- hydroxylated α-Al2O3(0001), with 15.3 bridging OH per nm², Al atom (bonded to 3 Br, and to 3 O of the surface) of intact adsorbed AlBr3, coverage 0.73 per nm²: PBEsol ΔSCF on r2SCAN+rVV10 geometries (remark: not checked against measurements) core-level Al 2p3/2 binding-energy shift (relative to Al bonded to 3 Br in gaseous AlBr3) -3.55 eV